DFT results

compound	case	functional	remark	binding energy of the Mo 3d5/2 photoemission line (zero at the Fermi level, calibrated using one measured line) [eV]	molybdenum 3d5/2 core-electron binding energy shift (ΔCEBE) from the same level in the substrate [eV]
Mo(110) surface with a 1/2 ML (2×1) oxygen overlayer in threefold sites	surface Mo atom (bonded to O, H and 10 Mo, and to N of the adsorbate; 1.1 Å below the adsorbate-free surface's top heavy atom) beside the adsorbed product of the step N2H4 → NHNH2* + H* (N2H4 dissociates at a bond to H), surface coverage 0.89 nm⁻²	RPBE ΔSCF on r2SCAN+rVV10 geometries	the product may have lower forms	228.19	0.29